DFT results

At the HSE06 ΔSCF level, an O atom (bonded to 3 In at 2.03 to 2.10 Å; 1.6 Å into the amorphous In2O3 from the interface) in a stack of a-HfO₂-coated a-In₂O₃ (remark: atoms' shifts narrowly missed their lab check; one small model of the interface) shows an O 1s chemical shift from the average binding energy in the bulk-like region of the amorphous In₂O₃ of -0.53 eV.

According to transition-state theory on rev-vdW-DF2//r2SCAN+rVV10, the reaction Hf(NEtMe)4 → C12H31HfN4* + H* (by C-H scission; Hf(NEtMe)4 = tetrakis(ethylmethylamido)hafnium) at a full inhibitor layer of trimethoxy(propyl)silane (bound by Si(nPr)(OMe)3 → SiC6H15O3* + ½ H2; 1.9 per nm²) on pristine Ru(0001) (1.57 nm² cell, gas at 10 Pa) (remark: not checked against measurements; an unconfirmed saddle; assumes that the H is carried off; the inhibitors move aside, over an unknown barrier; with estimated vibrations) has a log10(r_net / s⁻¹) per site at 150 °C, competing reactions neglected of -11.4, a log10(r_net / s⁻¹) per site at 250 °C, competing reactions neglected of -10.6 and a log10(r_net / s⁻¹) per site at 350 °C, competing reactions neglected of -10.0.

At the HSE06 on r2SCAN geometries level, an O atom (bonded to 3 Ga; 2.53 Å from the defect) at interstitial H (charge +1; as a hydroxyl; nearest metals Ga at 2.6 Å, In at 2.6 Å, Zn at 2.6 Å, Zn at 2.9 Å and Ga at 3.2 Å) in InGaZnO₄ in the amorphous phase (remark: such values missed their lab check; a learned potential made the glass; includes a lasting rearrangement of the glass) shows a ¹⁷O QCC (C_Q) of 6.34 MHz.

At the ωB97X-D3(BJ) level, gaseous MoCp(OMe)2⁺ (singlet, cation of: (cyclopentadienyl)dimethoxomolybdenum) shows a distance from the Mo centre to the nearest ligand C atom of 2.257 angstrom, a maximum Mo–C distance (central atom to ligand) of 2.340 angstrom, a center–ligand internuclear distance R(Mo–O) of 1.791 angstrom, a minimum Cp–Mo–O angle of 117 degrees, a largest cyclopentadienyl–Mo–O angle of 122 degrees and an angle subtended at Mo by two O atoms of 121 degrees.